DFT results

| crystal | symmetry | system | functional | remark | result | measured |
|---|---|---|---|---|---|---|
| MoCrO6 | Amm2 | +0.75% biaxial strain in the (001) plane | PBEsol | - | directionally averaged hole effective mass (harmonic mean) 1.501 m0; strain energy per atom 0.785 meV atom⁻¹; average in-plane normal stress (+ tensile, − compressive) 1.405 GPa | - |
| CaRb<sub>2</sub>H<sub>4</sub> | I4/mmm | -3% (110) biaxial strain | r2SCAN | - | directionally averaged hole effective mass (harmonic mean) 1.521 m0; strain energy per atom 5.838 meV atom⁻¹; average in-plane normal stress (+ tensile, − compressive) -1.451 GPa | - |
| ordered Hf<sub>0.2</sub>Zr<sub>0.8</sub>O<sub>2</sub> | R-3m | P = 5 GPa | r2SCAN | - | directionally averaged hole effective mass (harmonic mean) 0.715 m0 | - |
| Zn<sub>2</sub>MgO<sub>3</sub> | Imm2 | uniaxial strain ∥ [010]: +1% | vdW-DF | - | directionally averaged hole effective mass (harmonic mean) 0.744 m0 | - |
| Mg<sub>3</sub>SSe<sub>2</sub> | Imm2 | - | SCAN | doubtful | directionally averaged hole effective mass (harmonic mean) 1.054 m0 | - |
| TiSiO4 | Pnc2 | -3% biaxial strain in the (001) plane | r2SCAN | - | directionally averaged hole effective mass (harmonic mean) 1.545 m0 | - |
| ordered Sc<sub>0.5</sub>In<sub>0.5</sub>N | P-4m2 | - | PW91 | - | directionally averaged hole effective mass (harmonic mean) 1.148 m0 | - |
| TiO<sub>2</sub> | Fd-3m | P = 4.5 GPa | GFN1-xTB (tight binding) | doubtful | directionally averaged hole effective mass (harmonic mean) 2.131 m0 | TiO2 (anatase, I41/amd) at ambient pressure: hole mass 0.8 m_e (298 K) |
| ordered Cd<sub>0.5</sub>Zn<sub>0.5</sub>Te | P3m1 | +2% (0001) biaxial strain | r2SCAN | - | directionally averaged hole effective mass (harmonic mean) 0.254 m0; strain energy per atom 5.944 meV atom⁻¹; average in-plane normal stress (+ tensile, − compressive) 1.546 GPa | - |
| SnBr<sub>2</sub> | Pnma | - | rev-vdW-DF2 | doubtful | directionally averaged hole effective mass (harmonic mean) 0.860 m0 | - |
| CdZnGeSiO<sub>6</sub> | R3 | uniaxial strain ∥ [0001]: +1% | PBEsol | doubtful | directionally averaged hole effective mass (harmonic mean) 2.208 m0 | - |
| fluorite CeO<sub>2</sub> | - | -2% (111) biaxial strain | PBEsol | doubtful | directionally averaged hole effective mass (harmonic mean) 1.326 m0 | - |
| TiWO5 | Pmn21 | +0.75% biaxial strain in the (100) plane | PBE | - | directionally averaged hole effective mass (harmonic mean) 2.462 m0; strain energy per atom 0.843 meV atom⁻¹; average in-plane normal stress (+ tensile, − compressive) 1.578 GPa | - |
| TiZrPb<sub>2</sub>O<sub>6</sub> | P4/mmm | P = 5 GPa | r2SCAN+rVV10 | - | directionally averaged hole effective mass (harmonic mean) 0.447 m0 | - |
| cubic perovskite TaKO<sub>3</sub> | - | -3.6% biaxial (001) strain at constant perpendicular cell length | PBEsol | doubtful | directionally averaged hole effective mass (harmonic mean) 1.375 m0 | - |
| Sn<sub>3</sub>ZrS<sub>8</sub> | C2/m | - | r2SCAN+rVV10 | - | directionally averaged hole effective mass (harmonic mean) 0.637 m0 | - |
| ordered W<sub>0.5</sub>Mo<sub>0.5</sub>S<sub>2</sub> | C2/m | - | r2SCAN+rVV10 | - | directionally averaged hole effective mass (harmonic mean) 0.653 m0 | - |
| MgPbI<sub>4</sub> | R-3m | - | PBE | - | directionally averaged hole effective mass (harmonic mean) 0.949 m0 | - |
| ZrNI | R-3m | - | PBE+D3(BJ) | - | directionally averaged hole effective mass (harmonic mean) 0.637 m0 | - |
| YLa<sub>5</sub>O<sub>9</sub> | R3 | +1.2% (0001) biaxial strain | PBE | doubtful | directionally averaged hole effective mass (harmonic mean) 2.304 m0 | - |
| B4 MgO | - | +2% (11-20) biaxial strain | PBEsol | - | directionally averaged hole effective mass (harmonic mean) 0.985 m0; strain energy per atom 4.525 meV atom⁻¹; average in-plane normal stress (+ tensile, − compressive) 3.261 GPa | - |
| ordered AlAs<sub>0.8</sub>Sb<sub>0.2</sub> | R3m | uniaxial strain ∥ [0001]: +0.8% | PBEsol | - | directionally averaged hole effective mass (harmonic mean) 0.262 m0; strain energy per atom 0.540 meV atom⁻¹; uniaxial stress (tension positive) 0.933 GPa | - |
| Pb2SnTiO6 | P4/mmm | at 2 GPa | PBE | - | directionally averaged hole effective mass (harmonic mean) 0.462 m0 | - |
| ordered Mg<sub>0.5</sub>Zn<sub>0.5</sub>O | P3m1 | -2.4% (0001) biaxial strain | PBEsol | - | directionally averaged hole effective mass (harmonic mean) 0.807 m0; strain energy per atom 11.43 meV atom⁻¹; average in-plane normal stress (+ tensile, − compressive) -6.328 GPa | - |